DFT results

Task: estimate the Ziman's formula (on r2SCAN's electron-phonon coupling, with PBEsol's spin-orbit correction) result for tetragonal Zn2CsSb2 in I4/mmm, tetragonal (spin-orbit: if heavy).
Answer: relative increase in electron-phonon resistivity with temperature at room temperature in r²SCAN (spin-orbit correction included, if any) 0.341 % per K

Task: estimate the Ziman's formula (on r2SCAN's electron-phonon coupling, with PBEsol's spin-orbit correction) result for rhombohedral Sn4Pd2Ni in R-3m, rhombohedral.
Answer: relative increase in electron-phonon resistivity with temperature at room temperature in r²SCAN (spin-orbit correction included, if any) 0.347 % per K

Task: estimate the Ziman's formula (on r2SCAN's electron-phonon coupling, with PBEsol's spin-orbit correction) result for monoclinic ordered PtTe0.25Se0.75 in Cm, monoclinic (spin-orbit: if heavy).
Answer: relative increase in electron-phonon resistivity with temperature at room temperature in r²SCAN (spin-orbit correction included, if any) 0.351 % per K

Q: What does Ziman's formula (on r2SCAN's electron-phonon coupling, with PBEsol's spin-orbit correction) give for rhombohedral Al3Hf3C5 in R3m, rhombohedral (spin-orbit: if heavy)?
A: The relative increase in electron-phonon resistivity with temperature at room temperature in r²SCAN (spin-orbit correction included, if any) is 0.462 % per K.

Q: What does Ziman's formula (on r2SCAN's electron-phonon coupling, with PBEsol's spin-orbit correction) give for trigonal In3Au2Cs in P-3m1, trigonal (spin-orbit: if heavy)?
A: The relative increase in electron-phonon resistivity with temperature at room temperature in r²SCAN (spin-orbit correction included, if any) is 0.341 % per K.